Simulation summary

SiO₂(101) (α-cristobalite, 4.9 single silanols/nm²), band of the Si-O stretch of O bonded to Mg and Si (one mode per cell) at the reacting site after the step O-SiMe3* + MgCp2 → O-Mg(C5H5)* + Si(C5H5)Me3 (earlier: SiMe3(NMe2) binds at O-H and loses NMe2 as HNMe2), cell covering 1.6 square nanometres / rev-vdW-DF2 (remark: the product may have lower forms) / mean length of the stretching bonds: 1.601 Å